Q: What does r²SCAN give for trigonal Sc3MgB4H in P3m1?
A: The Wulff-averaged surface energy is 1.03 J/m², the largest {hkl} Wulff area fraction is 62 %, the flatness of the minimum-surface-energy crystal shape is 3.54, the elongation of the crystal's equilibrium form is 1, the particle sphericity from the Wulff construction is 0.72 and the 5 nm particle formation energy is -0.546 eV/atom.

Q: What does r²SCAN give for a neutral Sb vacancy in Hf6RuSb2 in P-62m (Sb-rich)?
A: The formation energy E_f is 4.09 eV.

Q: What does r²SCAN give for K4Ti7O14 in P21?
A: The G is 44 GPa and the E-modulus is 113 GPa.

Task: estimate the r²SCAN result for PdPtB in P212121.
Answer: ρ 13.39 g/cm3, E_compound − E_competing phases -16 meV per atom, E_coh 5.64 eV/atom and total density of states (TDOS) at E_F 0.24 per eV per atom